Compound	Space group	System	Method	Remark	Result	lab value
chromium nickel telluride (CrNi2Te4)	C2/m	-	optPBE-vdW	-	computed bandgap energy 0.00 eV	-
La2NiSn intermetallic	Pnma	-	HSE06 hybrid DFT	-	density of states N(E) averaged over approximately EF ± 0.4 eV 0.517 states/eV per atom	-
Kr	P63/mmc	at 8 GPa	HSE06+D3	-	computed bandgap energy 9.31 eV	Kr (solid, Fm-3m) at ambient pressure: band gap 11.61 eV
UAl2	Fd-3m	+2.4% uniaxial strain along [001], other dimensions held	WC	-	magnetic moment 0.81 μB/atom	-
Ta2MnCuPt12 intermetallic	I4/mmm	+0.5% biaxial strain in the (001) plane	DFT (PBEsol)	-	relative change in the (001) interplanar spacing -0.595 %	-
BiSb3S3	R-3m	-	HSE06+D3(BJ)	-	density of states N(E) averaged over approximately EF ± 0.4 eV 0.070 states/eV per atom	-
zirconium monosulfide	P4/nmm	+1.5% biaxial strain in the (110) plane	LAK	-	density of states N(E) averaged over approximately EF ± 0.2 eV 0.674 states/eV per atom; mean carrier speed at the Fermi energy 4.258 10⁵ m/s; E_strained − E_unstrained 5.618 meV atom⁻¹; average of the two in-plane principal stresses (tension taken as positive) 3.217 GPa	-
calcium ruthenium nitride (Ca2Ru2N3)	C2/m	-	DFT (PBEsol)	-	density of states N(E) averaged over approximately EF ± 0.2 eV 0.669 states/eV per atom	-
SrMnSn3 intermetallic	Pm-3m	-	PBEsol+DMFT	not the ground state	maximum dynamically screened moment of a d shell in the paramagnetic state 3.347 μB; largest equal-time local magnetic moment of any d shell 3.581 μB	-
C6H4F4Cl2N2	P-1	-	DD-r²SCANH	-	computed bandgap energy 7.30 eV	-
chromium cobalt telluride (CrCoTe)	Cmcm	at 4 GPa	r²SCAN+D3(BJ)	-	average volume per atom 16.8 Å³/atom	-
InFeIr2 intermetallic	Fm-3m	-	PBEsol+SOC	-	magnetic moment 1.05 μB/atom	-